Calculated properties

## gas-phase reaction HfCp2Me2 + NH3 → HfCpMe2(NH2) + CpH
ωB97M-V//PBE0-D3(BJ) results
remark: not checked against measurements; the barrier from the reactants' complex may be much higher
single-step enthalpy of the transition state relative to separated reactants at 298 K: 143.7 kJ/mol
Δ‡G (one step, 298 K, 1 bar, from separated reactants): 185 kJ/mol
Δ‡G (one step, 500 K, 1 bar, from separated reactants): 215 kJ/mol
Δ‡G (one step, 700 K, 1 bar, from separated reactants): 245 kJ/mol

## gas-phase oxidative addition of NH3 to Ru(C6H6) to form RuH(C6H6)(NH2)
PBE0-D3(BJ)//ωB97X-D3(BJ) (ωB97X-V for some structures) results
remark: the same calculation in ωB97M-V missed its lab check on activation energies
enthalpy barrier at 298 K with respect to the free reactants on the triplet potential energy surface: 5.4 kJ/mol